Calculations on an F atom (bonded to Si of the surface) of reacted NF3 (split into FN (on Ge and Si), F (on Si) and F (on Ge)) on buckled-dimer Si$_{0.5}$Ge$_{0.5}$(100)p(2×2) surface without adsorbates (coverage 0.82 × 10¹⁴ cm⁻²) with r2SCAN+rVV10 (remark: one random arrangement of the alloy; other products may be lower) yield a bond length F-Si (to the surface) of 1.60 Å and a height above the adsorbate-free surface's top heavy atom of 0.8 Å.